Calculated properties

Q: What does PET-MAD-S 1.6 (machine-learned potential) give for hexagonal La2O3 (P-3m1)?
A: The Voigt–Reuss–Hill shear modulus is 30.87 GPa, the Young's modulus E in the Hill approximation is 84.87 GPa, the VRH Poisson's ratio is 0.375, the longitudinal acoustic velocity (polycrystalline average) is 4.820 km s⁻¹, the isotropic aggregate V_S is 2.156 km s⁻¹ and the elastic Debye temperature θ_D is 285.6 K.
In the lab, La2O3 (P-3m1) shows a Debye temperature of 433 K.